transition-state theory on HSE06-D3(BJ)//r²SCAN+rVV10 gives the reaction [C8H11O2Si]* + Mo(CO)6 → [C8H11O2Si]Mo(CO)5* + CO at a full inhibitor layer of trimethoxy(phenyl)silane (bound by SiPh(OMe)3 + H* → SiC8H11O2* + CH4O; 2.1 per nm²) on a-SiO$_{2}$ (4.1 OH/nm²) (A = 1.45 nm², P = 10 Pa) (remark: not checked against measurements; one patch of a glass that a learned potential made; the slab has a lower form; with estimated vibrations) a log10 of the net rate per site in s⁻¹, ignoring competing reactions (150 °C) of -7.9, a log10 of the net rate per site in s⁻¹, ignoring competing reactions (250 °C) of -6.3 and a log10 of the net rate per site in s⁻¹, ignoring competing reactions (350 °C) of -5.2.

transition-state theory on optB88-vdW//r²SCAN+rVV10 predicts that the reaction N-H* + Ru(C6H6)(chd) → N-Ru(C6H6)(chd·H)* (Ru(C6H6)(chd) = (benzene)(1,3-cyclohexadiene)ruthenium) at a full inhibitor layer of acetylacetone (enol) (bound by Hacac + NH2* → C5H7O2* + NH3; 3.4 per nm²), less one molecule per cell, on a-Si$_{3}$N$_{4}$ with 4.3 NH$_{2}$/nm² and 4.3 NH/nm² (A = 1.16 nm², P = 10 Pa) (remark: not checked against measurements; a spectator ligand has slipped on or left its metal; an unconfirmed saddle; its edge-sharing tetrahedra may be unusually reactive; one patch of a glass that a learned potential made; the product can fall back, so it assumes a further step that takes 1 s; the slab has a lower form; with estimated vibrations) has a log10 of the net rate per site in s⁻¹, ignoring competing reactions (150 °C) of -26.9, a log10 of the net rate per site in s⁻¹, ignoring competing reactions (250 °C) of -24.7 and a log10 of the net rate per site in s⁻¹, ignoring competing reactions (350 °C) of -23.2.